{"compound": "Ni₂Al₃", "space_group": "P3̄m1", "system": "oxygen diffusing interstitially, transport along [001], the axis of lowest mobility", "method": "r²SCAN+rVV10 + harmonic transition-state theory on rescaled r²SCAN geometries and vibrations", "remark": "not checked against measurements; a lower path may have been missed; reaching this path from the most stable site may cost more", "log10 diffusivity (m²/s, T = 100 °C)": -52.5, "log10 diffusivity (m²/s, T = 400 °C)": -31.9, "log10 diffusivity (m²/s, T = 800 °C)": -22.4, "activation energy for diffusion from the Arrhenius slope at 400 °C [eV]": 3.42, "log₁₀ of the diffusivity prefactor in m²/s at 400 °C": -6.3}
{"compound": "gaseous GeCl2(NMe2)2", "method": "PBE0-D3(BJ)", "dipole moment μ [D]": 2.53, "energy of the highest-lying occupied molecular orbital [eV]": -6.81, "calculated ΔE_HOMO-LUMO [eV]": 6.16, "zero-point vibrational energy (ZPVE) [kJ mol⁻¹]": 441.3, "standard absolute molar entropy, 298 K [J/(mol K)]": 479, "strongest IR band position (harmonic) [cm⁻¹]": 2992}
{"compound": "LuPdIn", "space_group": "P6̄2m", "system": "r2SCAN lattice parameters and atomic positions", "method": "r²SCAN + Boltzmann transport with a constant relaxation time", "remark": "this method missed its lab check on Hall coefficients for a constant mean free path; the mean Hall coefficient's sign depends on the scattering that is assumed; so anisotropic that a polycrystal's value can lie far from the mean", "ordinary Hall coefficient R0 at 295 K in a weak field parallel to a (negative for electron-like carriers) [×10⁻¹⁰ m³/C]": 1.49, "weak-field ordinary Hall constant at 295 K for a c-axis field (positive if hole-like) [×10⁻¹⁰ m³/C]": 5.93, "orientation-averaged normal Hall coefficient at 295 K (low field, negative for n-type conduction) [×10⁻¹⁰ m³/C]": 2.97}
{"compound": "Ca–Sr pair (neutral atoms, isolated)", "system": "spin-polarized (unrestricted), lowest state found", "method": "scalar-relativistic r²SCAN", "expectation value of S² at a separation of 2 Å": 2.03, "expectation value of S² at a separation of 2.2 Å": 2.06, "expectation value of S² at a separation of 2.4 Å": 2.10, "expectation value of S² at a separation of 2.6 Å": 2.14, "expectation value of S² at a separation of 2.8 Å": 2.16, "expectation value of S² at a separation of 3 Å": 1.16}
{"compound": "clean Ru(0001)", "system": "(1-ethyl-1,4-cyclohexadiene)(ethylbenzene)ruthenium adsorbed on a full inhibitor layer of butanethiol (bound by BuSH → C4H9S* + ½ H2; 5.7 per nm²), less one molecule per cell,, surface cell area 1.57 nm²", "method": "rev-vdW-DF2//r²SCAN+rVV10", "remark": "not checked against measurements", "adsorption energy for molecular (undissociated) adsorption, negative if favorable [eV]": -0.71}
{"compound": "platinum monosilicide", "space_group": "Pnma", "system": "randomly located silicon vacancy defects (V_Si), c = 3.0/100 per lattice site, or 6% relative to Si sites only", "method": "GGA-PBEsol", "remark": "the perfect host distorts too", "DOS at EF [states/(eV atom)]": 0.24}
{"compound": "O_i defect in amorphous In-Ga oxide, cation ratio In:Ga = 2:1", "system": "at a site where it rests at charge 0 as a peroxide ion, with O bonded to Ga at 2.14 Å, In at 2.24 Å, In at 2.44 Å, and O bonded to Ga at 2.05 Å, In at 2.23 Å, In at 2.40 Å, In at 2.63 Å, Fermi level at the conduction band minimum, against ½O2", "method": "r²SCAN", "remark": "a learned potential made the glass; not checked against measurements, and a related check on crystals missed; one site in one model", "defect formation energy, q = 0 [eV]": 1.09, "defect formation energy, q = -2 [eV]": -0.94}
{"compound": "Pd₂Tl", "space_group": "Pnma", "system": "structure optimized with r2SCAN, axes chosen so that c > a > b", "method": "HSE06 + Boltzmann transport with a constant mean free path", "remark": "the same calculation in r2SCAN missed its lab check; so anisotropic that a polycrystal's value can lie far from the mean", "ordinary Hall coefficient R0 at 295 K in a weak field parallel to a (negative for electron-like carriers) [×10⁻¹⁰ m³/C]": 1.42, "weak-field ordinary Hall coefficient at 295 K with the magnetic field along the b axis [×10⁻¹⁰ m³/C]": -2.93, "weak-field ordinary Hall constant at 295 K for a c-axis field (positive if hole-like) [×10⁻¹⁰ m³/C]": 4.67, "orientation-averaged normal Hall coefficient at 295 K (low field, negative for n-type conduction) [×10⁻¹⁰ m³/C]": 1.05}
{"compound": "β-Si₃N₄(0001) (6.0 NH₂/nm², 6.0 NH/nm²)", "system": "surface N atom (bonded to H and Si, and to Si of the adsorbate; donating an H bond to N; level with the adsorbate-free surface's top heavy atom) beside the adsorbed product of the step N-H* + SiMe2(NMe2)2 → N-SiMe2(NMe2)* + HNMe2, adsorbed at an areal density of 0.67/nm²", "method": "PBEsol ΔSCF on r²SCAN+rVV10 geometries", "remark": "its lab check passed, but had no case like this; the product may have lower forms", "nitrogen 1s ionisation energy referred to the adsorbate-free surface's vacuum level after calibration against a single measured line [eV]": 401.21, "XPS chemical shift of N 1s from the substrate component [eV]": 0.66}
{"compound": "SiF(CH₃)₃* dissociation to Si(CH₃)₃* + F* at the (110) surface of tungsten", "method": "harmonic transition-state theory on r²SCAN+rVV10//rev-vdW-DF2", "remark": "the same calculation in rev-vdW-DF2 missed its lab check on barriers", "decadic logarithm of the forward rate coefficient in s⁻¹ at 200 °C": 5.5, "decadic logarithm of the forward rate coefficient in s⁻¹ at 300 °C": 6.5, "decadic logarithm of the forward rate coefficient in s⁻¹ at 400 °C": 7.3, "log10 of the reverse rate coefficient in s⁻¹ per surface site at 300 °C, for unit coverages of the reacting species": 1.8, "log10 of the probability of reaction per surface impingement from the gas at 300 °C": -3.6}
{"compound": "alpha-Ga2O3", "space_group": "R-3c", "system": "Pt on Ga's site", "method": "DD-RSH-CAM", "remark": "a lower state may be missing", "emission FWHM at 300 K for hole capture in charge state 0 [eV]": 0.82}
{"compound": "SiH4 adsorbed on hydroxylated wurtzite ZnO(10-10), with 3.0 terminal OH, 3.0 bridging OH and 3.0 H2O per nm²", "system": "coverage 0.75 per nm², intact", "method": "r²SCAN+rVV10", "closest-contact distance between adsorbate H and surface Zn atoms not bonded to each other [Å]": 2.90, "maximum adsorption-induced Si–H bond length change [Å]": 0.004}
{"compound": "the reaction Mo(NH2)F5* → MoF5* + NH2* on Mo/N-terminated β-Mo2N(001)", "method": "RPBE//rev-vdW-DF2", "remark": "this method puts whole depositions too far uphill", "ΔE_rxn (species adsorbed separately) [eV]": -1.53}
{"compound": "the aqueous equilibrium [Cu(H2O)6]²⁺ + NO2⁻ ⇌ [Cu(NO2)(H2O)5]⁺ + H2O", "system": "ligand, in any protonation state: nitrite", "method": "r²SCAN-D4/SMD//B3LYP-D4 with 12 explicit outer waters", "remark": "the same calculation in ωB97M-V/SMD missed its lab check; the method's mean absolute error on like measurements is 1.9 log units", "log10 of the stability constant at 25 °C": 7.3}
{"compound": "gas-phase dipolar dissociation e⁻ + MnCl(CO)₄ → MnCl(CO)₃⁻ + CO⁺ + e⁻", "method": "ωB97M-V//ωB97X-D3(BJ)", "remark": "not checked against measurements; the double hybrid and the other functionals disagree", "0 K thermochemical threshold energy [eV]": 13.21}
{"compound": "Al₂Ti", "space_group": "Cmmm", "system": "off-center substitutional Cl at the Al site, the 2d Al site, with the a axis shorter than b", "method": "RPBE", "remark": "not checked against measurements", "relative formation energy of Cl (most stable site = 0) under extreme Al-rich conditions, at which a native defect forms at no energy cost [eV]": 1.64, "relative formation energy of Cl (most stable site = 0) under extreme Ti-rich conditions, at which a native defect forms at no energy cost [eV]": 0.05, "relative formation energy of Cl (most stable site = 0) at chemical potentials midway between the two limits [eV]": 0.59}
{"compound": "fluorinated α-Al₂O₃(0001) with 10.2×10¹⁴ F/cm²", "system": "reaction Al* + F* + HBr(g) → AlBr* + HF(g) at a top Al atom (originally bonded to 3 F and 3 O), rebuilt surface geometry, in-plane cell area 1.37 nm²", "method": "r²SCAN+rVV10", "remark": "not checked against measurements; the starting site has a lower form; the surface has many rebuilt forms, and lower ones may exist", "reaction energy of the ligand's uptake [eV]": 0.28}
{"compound": "reaction NH3* + Br* → NH2* + HBr* on Si-terminated ZrSi2(021) (axes c < a < b)", "method": "harmonic transition-state theory on r²SCAN+rVV10//rev-vdW-DF2", "remark": "the same calculation in rev-vdW-DF2 missed its lab check on barriers", "log10 of the forward rate coefficient in s⁻¹ per surface site at 200 °C, for unit coverages of the reactants": -0.4, "log10 of the forward rate coefficient in s⁻¹ per surface site at 300 °C, for unit coverages of the reactants": 1.9, "log10 of the forward rate coefficient in s⁻¹ per surface site at 400 °C, for unit coverages of the reactants": 3.5, "log10 of the reverse rate coefficient in s⁻¹ per surface site at 300 °C, for unit coverages of the reacting species": 9.4}
{"compound": "aqueous-phase scission of the silicon–nitrogen bond in Si(CH₃)(OH)₂-NHSiH₃ (a molecular model for SiCN) by the OH⁻ ion", "system": "3 additional explicit H₂O, etchant at 1 mol L⁻¹, associative reaction path", "method": "ωB97M-V/C-PCM//B3LYP-D4", "remark": "this method missed its lab check; ωB97M-V's Si-N barriers are far below those from measured etch rates", "largest free energy barrier at 25 °C measured from the reactants or any preceding minimum [kJ mol⁻¹]": 67.7, "log10 k (Eyring, per bond, k in s⁻¹, 25 °C, 1 M etchant)": 0.9}
{"compound": "aluminium arsenide", "system": "tantalum atom occupying an aluminum lattice site (Ta(Al)), uncharged, 2 unpaired e⁻", "method": "r²SCAN + T-matrix and Boltzmann transport", "remark": "this method missed its lab check; leaves out scattering by the defect's spin or reorientation", "lattice thermal conductivity (LTC) with 1 × 10^17 defects/cm^3 at T = 300 K [W m⁻¹ K⁻¹]": 99.8, "lattice thermal conductivity at 300 K for a defect concentration of 1 × 10¹⁸ cm⁻³ [W m⁻¹ K⁻¹]": 94.1, "phonon thermal conductivity at 300 K and a defect density of 1 × 10¹⁹ cm⁻³ [W m⁻¹ K⁻¹]": 69.5, "κ_latt(300 K) at a defect concentration of 1×10²⁰ cm⁻³ [W m⁻¹ K⁻¹]": 30.7, "lattice part of the thermal conductivity at 300 K with 1 × 10²¹ defects per cm³ [W m⁻¹ K⁻¹]": 10.1}
{"compound": "amorphous Ta₂O₅ network", "system": "reaction Ta-O + NH3 → Ta-NH2 + H-O of one molecule with one Ta-O bond, single reaction site picked for a low TS: breaking bond 2.04 Å, first shell of attacked Ta 6 O, first shell of leaving O 2 Ta, angle at leaving atom 110°", "method": "PBE0-D3(BJ) on r²SCAN+rVV10 geometries", "remark": "barely checked against measurements; a learned potential made the glass; other bonds change too; probably about 0.2 eV too low, to judge by coupled cluster on molecules; the search is unsure in glasses with a metal; the attacked bond doesn't fully break", "transition-state energy relative to the gas-phase molecule and pristine glass [eV]": 0.08}
{"compound": "a Ga dangling bond (backed by two As and one O) near the interface of Al2O3 on cation-terminated In0.5Ga0.5As(001)", "system": "0.3 Å into the In0.5Ga0.5As from interface 2, the lower cation-terminated (001) face of In0.5Ga0.5As against Al2O3, Fermi level at the VBM of In0.5Ga0.5As, against H2 molecules", "method": "r²SCAN", "remark": "one site in one model; not checked against measurements", "E_f from the H-passivated site, q = +1 [eV]": -0.18, "E_f from the H-passivated site, q = 0 [eV]": 0.69}
{"compound": "free-standing HfO₂ slab (parent phase: polar orthorhombic Pca21, orientation: (111), cation layers: 5)", "system": "polar axis [001], (1×2) surface cell of 90 Å² with 3 × (F⁻ adsorbed on the P+ surface, F substituted for O on the P− surface)", "method": "r²SCAN+rVV10", "remark": "not checked against measurements; includes the effect of the field from its faces' net charge", "excess normal force per unit width per face along the 7.11 Å cell edge (positive in tension) [N/m]": 5.19, "surface excess stress per side of the slab, at right angles to the 7.11 Å cell axis (negative if compressive) [N/m]": 3.57, "absolute in-plane excess shear stress per surface parallel to the 7.11 Å cell edge [N/m]": 0.30}
{"compound": "elementary step H₂O* → OH* + H* on NiAl(110) (Al/Ni termination, O precoverage 10.7 nm⁻²)", "system": "supercell area of 0.94 nm²", "method": "r²SCAN+rVV10//rev-vdW-DF2", "remark": "not checked against measurements; the surface itself rearranges; an adsorbed state may be short-lived", "ΔE_rxn (species adsorbed separately) [eV]": -0.41}